Q: What does vdW-DF2 give for SrCa$_{2}$Pt$_{9}$ (space group #166)?
A: The DOS near E$_{F}$ (about ±0.4 eV) is 0.575 states/eV per atom.

Task: estimate the hybrid DFT (HSE06) result for ordered Sn$_{0.5}$Si$_{3}$Ge$_{2.5}$C (space group #160).
Answer: DOS near E$_{F}$ (about ±0.4 eV) 0.032 states/eV per atom

Task: estimate the hybrid DFT (HSE06) result for Sr at a substitutional site in Mo (space group #229) (doped with 6.25% strontium).
Answer: DOS near E$_{F}$ (about ±0.4 eV) 0.503 states/eV per atom

Q: What does DFT (LDA) give for a neutral Nb self-interstitial in NbWV$_{2}$S$_{8}$ (space group #25) (calculated in a cell of 24 atoms)?
A: The DOS near E$_{F}$ (about ±0.4 eV) is 0.324 states/eV per atom, the net spin magnetisation per cell is 0.000 μB and the maximum site-projected spin moment is 0.000 μB.

Q: What does hybrid DFT (HSE06) give for Sn on the Al site in SrInAlGe$_{2}$ (space group #156) (on 1 of 9 sublattice sites)?
A: The DOS near E$_{F}$ (about ±0.4 eV) is 0.105 states/eV per atom.

Task: estimate the MS-B86bl result for Ga substituting for C in B6C (space group R-3m) (25% Ga) (remark: doubtful: the average over energy may be far from the value at the Fermi level itself, and can even change the other way).
Answer: DOS near E$_{F}$ (about ±0.4 eV) 0.130 states/eV per atom

Q: What does DFT-PBEsol give for SrPd$_{2}$Zn (space group #12)?
A: The DOS near E$_{F}$ (about ±0.4 eV) is 0.342 states/eV per atom.

Q: What does WC give for Bi on the Ti site in cubic TiAl$_{3}$ (on 1 of 8 sublattice sites)?
A: The DOS near E$_{F}$ (about ±0.4 eV) is 0.582 states/eV per atom.

Task: estimate the DFT (r2SCAN) result for a neutral Co vacancy (site 1 of 3) in Co5PdNi6 (space group Cmmm) (36-atom cell).
Answer: DOS near E$_{F}$ (about ±0.4 eV) 0.906 states/eV per atom, spin polarization around the Fermi energy -70.84 %, net spin magnetisation per cell 40.96 μB and maximum site-projected spin moment 2.098 μB

Task: estimate the DFT (r2SCAN) result for SrAg6Sn2 (space group P4/mmm).
Answer: DOS near E$_{F}$ (about ±0.4 eV) 0.279 states/eV per atom

Q: What does DFT (r2SCAN) give for a neutral Y vacancy (next to 2 As, 1 Ga and 3 Se) in Y$_{6}$GaAs$_{2}$Se$_{3}$ (space group #12) (calculated in a cell of 36 atoms)?
A: The DOS near E$_{F}$ (about ±0.4 eV) is 0.272 states/eV per atom.

Task: estimate the rVV10 result for PuNTe (space group P4/nmm).
Answer: DOS near E$_{F}$ (about ±0.4 eV) 1.367 states/eV per atom, spin polarization around the Fermi energy 63.67 % and maximum site-projected spin moment 3.562 μB

Q: What does hybrid DFT (HSE06) give for a neutral As vacancy in BaNbNiAs$_{2}$ (space group #119) (calculated in a cell of 25 atoms)?
A: The DOS near E$_{F}$ (about ±0.4 eV) is 0.458 states/eV per atom.

Task: estimate the r2SCAN+D3(BJ) result for ScPt$_{12}$Sn$_{3}$ (space group #123).
Answer: DOS near E$_{F}$ (about ±0.4 eV) 0.418 states/eV per atom

Task: estimate the hybrid DFT (HSE06) result for NbMoCoAl$_{9}$ (space group #149).
Answer: DOS near E$_{F}$ (about ±0.4 eV) 0.393 states/eV per atom

Task: estimate the r2SCAN+rVV10 result for Pb substituting for Al in Sc6Al2N (space group Fm-3m) (1 in 8).
Answer: DOS near E$_{F}$ (about ±0.4 eV) 0.844 states/eV per atom

Task: estimate the DFT-PBEsol result for Pt on the Pd site (site 2 of 2) in Pd$_{2}$NiAg$_{3}$Sn$_{2}$ (space group #6) (on 1 of 8 sublattice sites).
Answer: DOS near E$_{F}$ (about ±0.4 eV) 0.481 states/eV per atom

Task: estimate the DFT-PBEsol result for neutral H at an interstitial site in HfIr$_{6}$Ga$_{5}$ (space group #71) (calculated in a cell of 24 atoms).
Answer: DOS near E$_{F}$ (about ±0.4 eV) 0.268 states/eV per atom

Q: What does DFT (r2SCAN) give for a neutral Si-on-Sc antisite in ScMnRuSi2 (space group I-4m2) (25-atom cell)?
A: The DOS near E$_{F}$ (about ±0.4 eV) is 0.400 states/eV per atom, the spin polarization around the Fermi energy is 8.75 %, the net spin magnetisation per cell is 14.62 μB and the maximum site-projected spin moment is 3.036 μB.

Task: estimate the HISS result for Cu on the Co site in Mn$_{2}$FeCoN$_{4}$ (space group #82) (on 1 of 4 sublattice sites).
Answer: DOS near E$_{F}$ (about ±0.4 eV) 0.203 states/eV per atom

Q: What does OFR2 give for Hf substituting for Ti in B11 TiAg (space group P4/nmm) (1 in 16)?
A: The DOS near E$_{F}$ (about ±0.4 eV) is 0.554 states/eV per atom.

Q: What does DFT-PBEsol give for ZnCu4 (space group C2/m)?
A: The DOS near E$_{F}$ (about ±0.4 eV) is 0.287 states/eV per atom.

Q: What does optB88-vdW give for Ta3NbRu12 (space group Im-3m)?
A: The DOS near E$_{F}$ (about ±0.4 eV) is 1.101 states/eV per atom.

Task: estimate the OFR2 result for W on the Mn site in TiVCrMn (space group #99) (on 1 of 8 sublattice sites).
Answer: DOS near E$_{F}$ (about ±0.4 eV) 1.191 states/eV per atom

Q: What does OFR2 give for a neutral Pt vacancy in Sc$_{2}$Pt$_{2}$In (space group #127) (calculated in a cell of 30 atoms)?
A: The DOS near E$_{F}$ (about ±0.4 eV) is 0.655 states/eV per atom.

Q: What does DFT-PBEsol give for P on the S site in Co$_{2}$AgS$_{4}$ (space group #141) (on 1 of 16 sublattice sites)?
A: The DOS near E$_{F}$ (about ±0.4 eV) is 0.508 states/eV per atom.

Task: estimate the r2SCAN+SOC result for VTaNbC$_{3}$ (space group #156).
Answer: DOS near E$_{F}$ (about ±0.4 eV) 0.402 states/eV per atom

Task: estimate the MS-B86bl result for ZrTiSn (space group #189).
Answer: DOS near E$_{F}$ (about ±0.4 eV) 0.741 states/eV per atom

Q: What does r2SCAN+SOC give for a neutral Ge vacancy (5-fold site) in La2AgCu4Ge3 (space group P-4m2) (30-atom cell)?
A: The DOS near E$_{F}$ (about ±0.4 eV) is 0.394 states/eV per atom.

Q: What does HISS give for a neutral Zn vacancy in SrPt4ZnSb (space group P-1) (42-atom cell)?
A: The DOS near E$_{F}$ (about ±0.4 eV) is 0.220 states/eV per atom.

Task: estimate the hybrid DFT (HSE06) result for Y$_{2}$PtSi$_{3}$ (space group #191).
Answer: DOS near E$_{F}$ (about ±0.4 eV) 0.264 states/eV per atom

Q: What does DFT (r2SCAN) give for Ta substituting for Ru in Ca2Ru2O7 (space group I41/amd) (1 in 8)?
A: The DOS near E$_{F}$ (about ±0.4 eV) is 0.595 states/eV per atom.